Relaxed structures from a DFT study of a C vacancy near the interface of SiO2 on the polar faces of 4H-SiC (model 3)

They can include metastable forms and reference structures, such as a clean host or a free molecule. Learned potentials proposed many of the starting structures, and made any amorphous part.

A periodic cell (C90H8O62Si119, charge -3, net moment 1 μB), relaxed in r2SCAN:
279
Lattice="11.0972 0 0 -0.4268 11.089 0 -0.2774 0.1456 26.3739" pbc="T T T"
C 4.13 4.5 0.608
C 3.277 7.486 0.59
C 0.04 0.055 0.742
C 8.034 0.791 0.671
C 5.034 1.53 0.7
C 1.966 2.188 0.749
C 10.136 3.015 0.724
C 7.139 3.768 0.678
C 1.161 5.224 0.742
C 5.513 9.645 0.674
C 9.303 5.969 0.787
C 6.317 6.709 0.756
C 0.338 8.175 0.787
C 8.516 8.986 0.818
C 2.419 10.411 0.833
Si 9.776 1.269 1.287
Si 6.739 2.034 1.332
Si 3.722 2.756 1.256
Si 0.733 3.5 1.345
Si 8.856 4.244 1.336
Si 5.857 4.986 1.334
Si 2.871 5.738 1.287
Si 5.022 7.938 1.321
Si 4.192 10.889 1.292
Si -0.099 6.457 1.378
Si 8.034 7.204 1.354
Si 2.032 8.66 1.384
Si 10.235 9.447 1.416
Si 7.179 10.184 1.38
Si 1.633 0.548 1.623
C 9.736 1.276 3.197
C 6.734 2.027 3.201
C 3.73 2.767 3.164
C 0.754 3.499 3.226
C 8.861 4.236 3.21
C 5.867 4.981 3.202
C 2.896 5.729 3.18
C -0.09 6.46 3.247
C 8.022 7.219 3.223
C 5.017 7.938 3.2
C 7.17 10.165 3.237
C 4.173 10.89 3.192
C 2.046 8.666 3.256
C 10.183 9.428 3.279
C 1.622 0.545 3.404
Si 2.469 4.003 3.844
Si 6.305 0.304 3.861
Si 3.355 1.058 3.9
Si 0.318 1.796 3.914
Si 8.442 2.514 3.851
Si 5.447 3.268 3.876
Si 10.569 4.737 3.872
Si 7.581 5.474 3.875
Si 4.6 6.206 3.89
Si 1.623 6.94 3.886
Si 9.729 7.694 3.89
Si 6.729 8.428 3.862
Si 3.751 9.167 3.873
Si 8.883 10.653 3.881
Si 0.774 9.888 3.952
C 6.307 0.285 5.736
C 8.442 2.513 5.737
C 5.453 3.253 5.736
C 2.476 4.002 5.735
C 7.626 5.484 5.723
C 6.726 8.421 5.743
C 3.332 1.051 5.772
C 0.326 1.789 5.784
C 10.592 4.736 5.75
C 4.598 6.215 5.753
C 1.618 6.95 5.765
C 9.732 7.704 5.765
C 3.742 9.181 5.751
C 0.766 9.906 5.815
C 8.872 10.648 5.762
Si 1.62 0.558 6.411
Si 9.712 1.29 6.388
Si 6.713 2.03 6.363
Si 3.775 2.791 6.389
Si 0.776 3.519 6.392
Si 8.869 4.255 6.371
Si 2.923 5.723 6.396
Si -0.088 6.465 6.393
Si 8.014 7.185 6.383
Si 5.011 7.917 6.385
Si 2.048 8.668 6.411
Si 10.148 9.415 6.416
Si 7.155 10.138 6.376
Si 4.174 10.897 6.387
Si 5.984 5.006 6.724
C 6.724 1.967 8.23
C 8.896 4.241 8.237
C 8.032 7.216 8.249
C 1.6 0.555 8.299
C 9.717 1.278 8.258
C 3.727 2.767 8.258
C 0.77 3.508 8.276
C 2.874 5.727 8.274
C -0.092 6.473 8.278
C 4.984 7.973 8.258
C 2.026 8.678 8.297
C 10.145 9.427 8.301
C 7.161 10.128 8.257
C 4.156 10.898 8.265
Si 7.021 3.827 8.666
Si 6.238 6.578 8.707
Si 10.988 0.059 8.919
Si 8 0.778 8.851
Si 5.002 1.548 8.855
Si 2.058 2.292 8.91
Si 10.139 3.012 8.864
Si 4.296 4.529 8.863
Si 1.194 5.239 8.902
Si 9.282 5.973 8.858
Si 3.309 7.432 8.904
Si 0.323 8.193 8.93
Si 8.436 8.896 8.906
Si 5.439 9.653 8.874
Si 2.456 10.403 8.905
C 7.135 3.767 10.642
C 7.996 0.77 10.729
C 6.3 6.711 10.706
C 10.975 0.063 10.84
C 4.981 1.538 10.751
C 2.03 2.282 10.827
C 10.138 2.991 10.75
C 4.106 4.483 10.815
C 1.158 5.241 10.811
C 9.303 5.984 10.753
C 3.288 7.43 10.828
C 8.446 8.907 10.827
C 5.435 9.656 10.766
C 2.447 10.404 10.81
C 0.326 8.209 10.861
Si 6.714 2.047 11.238
Si 5.849 4.989 11.249
Si 8.843 4.244 11.263
Si 1.598 0.558 11.427
Si 9.655 1.296 11.407
Si 0.728 3.515 11.397
Si -0.108 6.474 11.44
Si 7.986 7.154 11.389
Si 5.029 7.907 11.352
Si 7.146 10.14 11.368
Si 4.166 10.898 11.373
Si 3.743 2.791 11.452
Si 2.859 5.69 11.459
Si 2.044 8.69 11.474
Si 10.135 9.434 11.495
C 6.708 2.009 13.07
C 8.891 4.26 13.11
C 5.849 4.993 13.104
C 1.598 0.589 13.325
C 9.604 1.304 13.348
C 0.7 3.52 13.294
C 8.016 7.113 13.348
C 5.017 7.886 13.253
C 7.131 10.117 13.257
C 4.181 10.887 13.272
C 2.851 5.686 13.45
C -0.076 6.491 13.377
C 2.069 8.724 13.43
C 3.783 2.781 13.461
C 10.144 9.462 13.477
Si 6.315 0.348 13.746
Si 0.229 1.797 13.83
Si 8.271 2.664 13.838
Si 4.628 6.142 13.836
Si 6.73 8.353 13.817
Si 3.356 1.029 13.91
Si 5.639 3.31 13.869
Si 10.498 4.763 13.859
Si 7.524 5.273 13.857
Si 3.847 9.161 13.943
Si 2.384 3.921 14.03
Si 1.635 6.997 14.023
Si 9.698 7.683 13.997
Si 8.769 10.666 13.98
Si 0.793 9.993 14.055
C 7.159 3.732 15.097
O 6.431 0.56 15.378
O 3.414 0.842 15.546
O 0.088 1.856 15.454
O 10.225 4.834 15.515
O 4.846 5.954 15.469
H 9.69 7.652 15.486
O 6.699 8.267 15.458
O 4.207 9.142 15.597
O 8.452 10.685 15.633
O 2.04 3.643 15.687
O 1.732 7.195 15.683
O 0.996 10.238 15.721
H 7.163 3.728 16.183
Si 7.095 11.104 16.427
Si 1.008 2.644 16.509
Si 5.54 8.751 16.47
Si 2.383 0.166 16.58
Si 10.519 4.875 17.09
Si 4.707 6.06 17.052
Si 1.853 6.751 17.222
O 1.694 1.443 17.345
O 6.285 9.957 17.274
O 7.893 1.194 17.464
O -0.005 3.419 17.517
O 0.591 5.857 17.548
O 3.177 5.884 17.5
O 5.214 7.541 17.506
O 5.503 4.873 17.8
O 2.711 10.532 17.812
O 9.324 5.481 18.025
O 1.824 7.851 18.421
Si 7.593 1.662 18.951
O 7.031 3.177 19.018
Si 5.719 4.106 19.195
Si 9.636 6.253 19.438
O 10.509 7.641 19.444
Si 2.58 10.527 19.416
O 4.465 3.171 19.628
O 6.519 0.682 19.691
Si 0.917 8.21 19.721
O 8.986 1.6 19.783
O 1.16 9.824 19.848
O 3.836 9.615 19.918
O 8.185 6.658 20.015
O 3.066 0.932 20.069
O 5.976 5.215 20.344
O 10.432 5.16 20.356
O 5.896 7.874 20.508
Si 3.843 2.18 20.76
Si 6.777 6.546 20.788
Si 4.784 8.93 21.035
O 1.368 7.619 21.175
Si 6.275 0.603 21.304
Si 9.05 1.682 21.391
O 5.022 1.545 21.678
O 2.915 3.049 21.749
O 5.582 10.159 21.749
O 9.423 3.179 21.828
Si 10.361 4.49 21.824
O 10.12 0.647 22.002
O 7.597 1.241 21.982
O 3.826 8.115 22.036
O 2.793 5.694 22.091
Si 2.476 7.273 22.311
O 7.104 6.378 22.367
O 0.697 4.14 22.454
Si 2.303 4.251 22.64
O 9.639 5.565 22.764
O 8.743 9.635 23.253
Si 8.251 5.992 23.435
Si 9.499 11.058 23.457
O 2.022 7.605 23.86
O -0.127 11.032 24.113
O 2.722 4.181 24.21
O 8.665 7.281 24.291
O 9.015 0.843 24.449
Si 8.056 8.744 24.426
O 7.776 4.892 24.481
O 6.45 8.62 24.506
O 5.288 4.148 24.6
O 7.128 2.428 24.66
O 4.067 6.404 24.743
O 3.969 9.106 24.675
O 5.965 11.099 24.658
Si 3.927 4.825 25.132
Si 3.172 7.734 25.073
Si 7.586 0.995 25.207
Si 6.758 3.876 25.215
Si 5.388 9.673 25.207
Si 0.825 0.394 25.576
O 1.369 1.967 25.692
O 8.543 9.442 25.782
O 1.749 10.546 25.775
H 4.763 1.663 25.975
H 9.895 3.182 26
H 0.831 5.365 26.017
H 6.055 6.847 26.036
H 9.066 6.124 26.074
H 0.059 8.333 26.064

A periodic cell (C90H8O62Si119, charge -2), relaxed in r2SCAN:
279
Lattice="11.0972 0 0 -0.4268 11.089 0 -0.2774 0.1456 26.3739" pbc="T T T"
C 4.124 4.499 0.629
C 3.272 7.484 0.602
C 0.032 0.057 0.746
C 8.026 0.791 0.687
C 5.028 1.53 0.714
C 10.124 3.021 0.745
C 7.131 3.769 0.702
C 5.506 9.639 0.69
C 1.961 2.19 0.763
C 1.16 5.225 0.758
C 9.293 5.968 0.804
C 6.309 6.705 0.784
C 0.33 8.175 0.79
C 8.507 8.98 0.835
C 2.412 10.412 0.837
Si 9.768 1.27 1.292
Si 6.73 2.034 1.348
Si 3.72 2.756 1.273
Si 2.87 5.741 1.305
Si 5.011 7.933 1.337
Si 4.185 10.887 1.295
Si 0.726 3.502 1.352
Si 8.844 4.249 1.361
Si 5.849 4.983 1.361
Si -0.106 6.458 1.379
Si 8.025 7.197 1.379
Si 2.025 8.661 1.383
Si 10.227 9.447 1.415
Si 7.172 10.182 1.388
Si 1.624 0.547 1.625
C 9.729 1.277 3.205
C 6.723 2.028 3.226
C 3.731 2.767 3.189
C 0.749 3.5 3.233
C 8.847 4.242 3.244
C 5.86 4.978 3.239
C 2.898 5.733 3.207
C 5.007 7.929 3.226
C 7.164 10.16 3.246
C 4.167 10.887 3.197
C -0.097 6.461 3.25
C 8.012 7.208 3.255
C 2.038 8.667 3.258
C 10.176 9.427 3.281
C 1.614 0.544 3.407
Si 6.299 0.298 3.862
Si 3.345 1.052 3.897
Si 0.312 1.796 3.913
Si 8.437 2.512 3.862
Si 5.444 3.275 3.921
Si 2.463 4.003 3.853
Si 10.565 4.738 3.874
Si 7.557 5.468 3.938
Si 4.604 6.196 3.938
Si 1.612 6.944 3.883
Si 9.724 7.694 3.891
Si 6.722 8.427 3.873
Si 3.743 9.167 3.873
Si 0.767 9.887 3.949
Si 8.878 10.652 3.881
C 6.303 0.276 5.739
C 8.439 2.51 5.748
C 2.47 4.002 5.743
C 3.319 1.039 5.768
C 0.322 1.788 5.786
C 5.446 3.243 5.797
C 10.593 4.738 5.752
C 7.592 5.476 5.811
C 4.591 6.215 5.823
C 1.603 6.959 5.76
C 9.728 7.707 5.766
C 6.721 8.42 5.753
C 3.732 9.184 5.752
C 0.758 9.906 5.813
C 8.869 10.647 5.765
Si 1.611 0.553 6.405
Si 9.712 1.287 6.386
Si 6.711 2.015 6.358
Si 3.759 2.769 6.377
Si 0.772 3.517 6.388
Si 8.874 4.257 6.365
Si 2.896 5.735 6.386
Si -0.096 6.469 6.385
Si 8.017 7.187 6.377
Si 5 7.929 6.382
Si 2.039 8.672 6.404
Si 10.145 9.417 6.412
Si 7.154 10.136 6.373
Si 4.168 10.896 6.379
Si 5.909 4.979 7.012
C 6.739 1.942 8.229
C 3.692 2.724 8.246
C 8.952 4.232 8.236
C 8.065 7.25 8.248
C 1.593 0.546 8.297
C 9.724 1.273 8.259
C 0.777 3.504 8.274
C 2.813 5.749 8.263
C -0.102 6.483 8.273
C 4.98 8.003 8.257
C 2.026 8.684 8.292
C 10.154 9.433 8.301
C 7.166 10.126 8.258
C 4.155 10.905 8.259
Si 7.175 3.737 8.649
Si 4.137 4.491 8.741
Si 6.309 6.731 8.703
Si 5.002 1.542 8.847
Si 10.992 0.056 8.921
Si 8.016 0.76 8.852
Si 2.038 2.27 8.909
Si 10.17 2.996 8.865
Si 1.16 5.243 8.9
Si 9.295 5.981 8.856
Si 3.3 7.444 8.897
Si 0.325 8.198 8.929
Si 8.458 8.921 8.91
Si 5.439 9.678 8.873
Si 2.455 10.406 8.902
C 7.134 3.777 10.592
C 8.004 0.772 10.727
C 4.986 1.537 10.735
C 10.144 2.99 10.747
C 4.14 4.496 10.711
C 9.313 5.988 10.745
C 6.304 6.707 10.659
C 10.98 0.065 10.841
C 2.033 2.288 10.822
C 1.161 5.242 10.805
C 3.29 7.439 10.813
C 8.452 8.913 10.828
C 5.441 9.662 10.761
C 2.45 10.41 10.804
C 0.33 8.212 10.859
Si 6.716 2.043 11.22
Si 8.856 4.25 11.248
Si 5.858 4.993 11.218
Si 5.026 7.915 11.334
Si 1.603 0.562 11.429
Si 9.663 1.296 11.412
Si 3.756 2.795 11.414
Si 0.73 3.517 11.398
Si 2.871 5.698 11.421
Si -0.098 6.479 11.443
Si 8.002 7.157 11.377
Si 7.151 10.145 11.371
Si 4.169 10.9 11.369
Si 2.046 8.698 11.469
Si 10.143 9.438 11.502
C 6.712 2.015 13.046
C 8.892 4.262 13.088
C 5.849 4.995 13.06
C 5.027 7.887 13.229
C 1.603 0.595 13.321
C 9.607 1.308 13.35
C 0.701 3.524 13.287
C 8.015 7.117 13.325
C 7.136 10.122 13.254
C 4.187 10.895 13.261
C 3.787 2.794 13.421
C 2.862 5.684 13.409
C -0.072 6.492 13.374
C 2.077 8.729 13.415
C 10.15 9.466 13.479
Si 6.321 0.354 13.739
Si 0.234 1.802 13.832
Si 8.272 2.668 13.824
Si 5.639 3.317 13.837
Si 7.522 5.276 13.827
Si 4.632 6.142 13.814
Si 6.734 8.359 13.811
Si 3.361 1.038 13.895
Si 10.497 4.763 13.856
Si 3.853 9.166 13.928
Si 2.387 3.926 14.013
Si 1.647 6.999 14.006
Si 9.699 7.685 13.991
Si 8.773 10.669 13.986
Si 0.805 9.998 14.056
C 7.147 3.747 15.067
O 6.445 0.586 15.364
O 4.853 5.939 15.441
O 6.702 8.255 15.446
O 3.429 0.863 15.529
O 0.099 1.866 15.453
O 10.192 4.821 15.502
H 9.667 7.641 15.477
O 4.217 9.141 15.573
O 8.451 10.686 15.631
O 2.056 3.65 15.664
O 1.776 7.201 15.656
O 1.023 10.248 15.714
H 7.147 3.746 16.153
Si 7.094 11.112 16.425
Si 1.026 2.656 16.503
Si 5.542 8.744 16.459
Si 2.409 0.179 16.576
Si 4.708 6.043 17.032
Si 10.512 4.883 17.078
Si 1.866 6.755 17.202
O 1.718 1.458 17.333
O 6.278 9.958 17.252
O 7.891 1.197 17.463
O 0.019 3.44 17.505
O 0.577 5.89 17.484
O 3.176 5.864 17.469
O 5.208 7.529 17.48
O 5.505 4.858 17.777
O 2.738 10.544 17.802
O 9.329 5.478 18.029
O 1.844 7.843 18.408
Si 7.595 1.662 18.955
O 7.035 3.177 19.011
Si 5.722 4.106 19.186
Si 9.644 6.256 19.443
O 10.527 7.637 19.429
Si 2.596 10.532 19.412
O 4.466 3.178 19.625
O 6.52 0.682 19.691
Si 0.934 8.208 19.71
O 8.989 1.595 19.782
O 1.174 9.823 19.824
O 3.846 9.617 19.916
O 8.196 6.669 20.017
O 3.072 0.936 20.062
O 5.981 5.228 20.32
O 10.44 5.166 20.361
O 5.905 7.88 20.508
Si 3.846 2.185 20.76
Si 6.784 6.551 20.785
Si 4.791 8.934 21.039
O 1.384 7.622 21.165
Si 6.276 0.607 21.305
Si 9.053 1.68 21.39
O 5.023 1.55 21.676
O 2.918 3.052 21.752
O 9.433 3.176 21.821
Si 10.365 4.489 21.828
O 5.585 10.164 21.755
O 10.113 0.641 22.008
O 7.597 1.248 21.983
O 3.835 8.118 22.042
O 2.802 5.695 22.098
Si 2.484 7.274 22.309
O 7.103 6.367 22.364
O 0.701 4.144 22.46
Si 2.306 4.253 22.645
O 9.634 5.553 22.774
O 8.738 9.632 23.268
Si 8.246 5.985 23.438
Si 9.491 11.057 23.465
O 2.026 7.602 23.86
O -0.133 11.038 24.119
O 2.72 4.183 24.219
O 8.66 7.274 24.295
Si 8.051 8.736 24.436
O 9.009 0.836 24.465
O 7.765 4.898 24.497
O 6.445 8.614 24.521
O 5.282 4.139 24.626
O 7.129 2.43 24.681
O 3.962 9.106 24.69
O 5.958 11.097 24.678
O 4.069 6.402 24.763
Si 3.921 4.823 25.146
Si 3.169 7.731 25.078
Si 7.58 0.994 25.219
Si 6.755 3.877 25.233
Si 5.383 9.668 25.218
Si 0.821 0.399 25.578
O 1.371 1.971 25.706
O 8.536 9.425 25.799
O 1.742 10.547 25.781
H 4.759 1.67 25.989
H 9.87 3.199 26.02
H 0.845 5.367 26.033
H 9.04 6.12 26.09
H 6.049 6.838 26.064
H 0.052 8.334 26.066

A periodic cell (C90H8O62Si119, charge -1, net moment 1 μB), relaxed in r2SCAN:
279
Lattice="11.0972 0 0 -0.4268 11.089 0 -0.2774 0.1456 26.3739" pbc="T T T"
C 4.136 4.51 0.608
C 3.285 7.497 0.587
C 0.05 0.07 0.741
C 8.04 0.808 0.671
C 5.041 1.543 0.702
C 10.146 3.027 0.719
C 7.146 3.78 0.675
C 1.17 5.235 0.743
C 5.518 9.659 0.671
C 1.976 2.2 0.757
C 9.312 5.982 0.781
C 6.324 6.723 0.752
C 0.344 8.187 0.783
C 8.523 9.001 0.809
C 2.426 10.423 0.834
Si 9.784 1.281 1.274
Si 6.745 2.048 1.323
Si 3.733 2.77 1.253
Si 0.741 3.512 1.338
Si 8.865 4.256 1.316
Si 5.863 4.998 1.312
Si 2.88 5.752 1.274
Si 8.043 7.221 1.333
Si 5.025 7.953 1.303
Si 4.199 10.901 1.281
Si -0.09 6.469 1.366
Si 2.039 8.671 1.373
Si 10.242 9.462 1.401
Si 7.185 10.2 1.367
Si 1.639 0.559 1.619
C 9.742 1.291 3.195
C 6.734 2.045 3.212
C 3.745 2.783 3.18
C 0.763 3.511 3.227
C 8.872 4.247 3.201
C 5.88 5 3.195
C 2.904 5.741 3.182
C -0.08 6.471 3.246
C 8.034 7.239 3.211
C 5.022 7.953 3.196
C 7.176 10.181 3.232
C 4.179 10.904 3.19
C 2.05 8.676 3.254
C 10.191 9.443 3.273
C 1.63 0.558 3.406
Si 6.309 0.315 3.849
Si 8.45 2.525 3.841
Si 2.473 4.014 3.841
Si 7.602 5.495 3.828
Si 6.737 8.447 3.843
Si 3.36 1.068 3.892
Si 0.324 1.806 3.907
Si 5.457 3.298 3.869
Si 10.578 4.747 3.861
Si 4.607 6.223 3.854
Si 1.63 6.951 3.877
Si 9.745 7.712 3.872
Si 3.753 9.184 3.856
Si 0.782 9.9 3.943
Si 8.891 10.666 3.869
C 6.305 0.307 5.734
C 8.443 2.523 5.735
C 2.477 4.009 5.74
C 7.651 5.512 5.691
C 4.615 6.229 5.747
C 6.734 8.44 5.732
C 3.742 9.193 5.741
C 3.345 1.068 5.774
C 0.329 1.796 5.784
C 5.471 3.323 5.788
C 10.59 4.743 5.752
C 1.635 6.951 5.768
C 9.753 7.717 5.755
C 0.776 9.914 5.813
C 8.878 10.658 5.758
Si 1.623 0.566 6.408
Si 9.716 1.295 6.383
Si 6.723 2.039 6.361
Si 3.765 2.8 6.395
Si 0.771 3.521 6.39
Si 8.872 4.257 6.358
Si 2.926 5.719 6.394
Si -0.077 6.468 6.387
Si 8.044 7.221 6.353
Si 5.013 7.955 6.361
Si 2.051 8.673 6.408
Si 10.158 9.429 6.409
Si 7.161 10.158 6.366
Si 4.175 10.905 6.382
Si 6.008 5.118 6.523
C 6.703 1.959 8.231
C 8.817 4.25 8.234
C 8.04 7.221 8.227
C 4.98 7.977 8.236
C 1.595 0.545 8.299
C 9.707 1.279 8.257
C 3.709 2.747 8.267
C 0.746 3.508 8.278
C 2.931 5.693 8.28
C -0.083 6.462 8.274
C 2.028 8.662 8.295
C 10.145 9.422 8.298
C 7.156 10.131 8.251
C 4.147 10.883 8.262
Si 6.266 6.676 8.669
Si 6.985 3.736 8.769
Si 10.982 0.055 8.926
Si 8 0.769 8.86
Si 4.981 1.517 8.87
Si 2.026 2.274 8.923
Si 10.109 3.01 8.871
Si 1.202 5.224 8.912
Si 9.285 5.969 8.861
Si 3.309 7.422 8.912
Si 0.321 8.186 8.936
Si 8.44 8.909 8.907
Si 5.439 9.66 8.876
Si 2.447 10.389 8.913
Si 4.243 4.423 8.977
C 6.288 6.667 10.649
C 7.987 0.758 10.732
C 7.128 3.745 10.672
C 9.302 5.97 10.748
C 4.971 1.519 10.758
C 2.02 2.268 10.835
C 10.127 2.983 10.751
C 1.157 5.229 10.814
C 3.28 7.414 10.826
C 8.436 8.892 10.822
C 5.43 9.636 10.761
C 2.439 10.391 10.812
C 10.538 11.141 10.84
C 4.094 4.456 10.856
C 0.32 8.197 10.861
Si 6.701 2.016 11.266
Si 8.848 4.236 11.284
Si 5.843 4.966 11.281
Si 5.017 7.888 11.345
Si 1.587 0.542 11.44
Si 9.648 1.283 11.419
Si 0.719 3.503 11.409
Si 7.987 7.134 11.383
Si 7.139 10.126 11.377
Si 4.157 10.875 11.386
Si 3.73 2.754 11.491
Si 2.844 5.685 11.489
Si -0.109 6.465 11.451
Si 2.035 8.679 11.485
Si 10.129 9.422 11.505
C 6.699 1.993 13.083
C 8.886 4.249 13.117
C 5.844 4.984 13.112
C 5.019 7.867 13.237
C 1.59 0.575 13.329
C 9.596 1.292 13.35
C 0.692 3.508 13.297
C 8.003 7.1 13.329
C 7.125 10.104 13.257
C 4.176 10.872 13.274
C -0.083 6.479 13.378
C 2.065 8.71 13.429
C 3.775 2.764 13.472
C 2.844 5.673 13.456
C 10.137 9.45 13.475
Si 6.309 0.329 13.762
Si 0.222 1.784 13.841
Si 8.267 2.65 13.848
Si 6.725 8.341 13.822
Si 3.346 1.008 13.926
Si 5.633 3.297 13.882
Si 10.493 4.752 13.876
Si 7.519 5.262 13.866
Si 4.621 6.131 13.852
Si 3.844 9.145 13.945
Si 2.371 3.905 14.049
Si 1.628 6.988 14.038
Si 9.687 7.671 13.994
Si 8.762 10.653 13.99
Si 0.789 9.979 14.067
C 7.151 3.726 15.102
O 6.43 0.552 15.383
O 0.072 1.847 15.458
O 10.204 4.822 15.518
O 4.848 5.939 15.471
H 9.653 7.632 15.478
O 6.695 8.242 15.454
O 3.408 0.819 15.552
O 4.213 9.118 15.585
O 8.444 10.673 15.631
O 2.027 3.625 15.69
O 1.73 7.193 15.684
O 0.991 10.224 15.722
H 7.156 3.719 16.187
Si 7.093 11.095 16.442
Si 0.992 2.629 16.523
Si 5.541 8.732 16.477
Si 2.377 0.148 16.596
Si 10.503 4.868 17.101
Si 4.702 6.042 17.063
Si 1.848 6.744 17.23
O 1.682 1.427 17.345
O 6.284 9.94 17.269
O 7.892 1.189 17.465
O -0.023 3.409 17.518
O 0.585 5.845 17.528
O 3.169 5.868 17.486
O 5.208 7.525 17.505
O 5.5 4.856 17.8
O 2.711 10.518 17.818
O 9.314 5.482 18.026
O 1.821 7.84 18.424
Si 7.594 1.657 18.958
O 7.029 3.17 19.014
Si 5.718 4.097 19.205
Si 9.628 6.256 19.444
O 10.506 7.638 19.435
Si 2.579 10.523 19.429
O 4.461 3.167 19.633
O 6.526 0.671 19.693
Si 0.91 8.208 19.724
O 8.99 1.603 19.782
O 1.156 9.82 19.846
O 3.834 9.611 19.924
O 8.178 6.662 20.013
O 3.064 0.93 20.07
O 5.976 5.211 20.347
O 10.427 5.162 20.356
O 5.887 7.869 20.508
Si 3.844 2.173 20.767
Si 6.772 6.546 20.79
Si 4.781 8.927 21.042
O 1.361 7.615 21.176
Si 6.279 0.594 21.306
Si 9.051 1.69 21.389
O 5.026 1.538 21.679
O 2.92 3.042 21.763
O 9.406 3.19 21.83
Si 10.358 4.491 21.824
O 5.583 10.152 21.759
O 10.133 0.669 22.003
O 7.604 1.23 21.985
O 3.822 8.114 22.046
O 2.79 5.691 22.097
Si 2.472 7.27 22.306
O 7.107 6.385 22.369
O 0.693 4.131 22.453
Si 2.297 4.247 22.637
O 9.647 5.569 22.773
O 8.755 9.652 23.251
Si 8.259 6.006 23.43
Si 9.512 11.074 23.45
O 2.022 7.603 23.863
O -0.114 11.047 24.112
O 2.715 4.189 24.215
O 8.674 7.293 24.294
Si 8.069 8.757 24.417
O 9.034 0.848 24.462
O 7.777 4.921 24.495
O 6.462 8.634 24.513
O 5.288 4.144 24.606
O 7.148 2.444 24.659
O 3.973 9.117 24.679
O 5.969 11.116 24.663
O 4.08 6.411 24.751
Si 3.926 4.83 25.118
Si 3.178 7.741 25.057
Si 7.598 1.008 25.196
Si 6.765 3.889 25.203
Si 5.395 9.686 25.194
Si 0.838 0.409 25.566
O 1.39 1.98 25.704
O 8.555 9.456 25.78
O 1.757 10.556 25.78
H 4.769 1.681 25.977
H 9.908 3.192 25.995
H 0.843 5.374 26.017
H 6.06 6.863 26.031
H 9.077 6.14 26.067
H 0.067 8.343 26.06
